First-principles data

Compound & Symmetry & Functional & Result \\
\hline
alpha-MoSi2 & I4/mmm & PBEsol & resistivity of a square wire of width 8 nm at room temperature 23.3 μΩ cm \\
Ca2 Cu2 I1 & P-6m2 & PBEsol & resistivity of a square wire of width 8 nm at room temperature 20.9 μΩ cm \\
Al2 Li1 Ni1 & Fm-3m & PBEsol & resistivity of a square wire of width 8 nm at room temperature 14.1 μΩ cm; phonon-limited resistivity–density product at room temperature 19.7 μΩ cm g/cm³ \\
P1 Po1 Y2 & R-3m & PBEsol & resistivity of a square wire of width 8 nm at room temperature 36.9 μΩ cm \\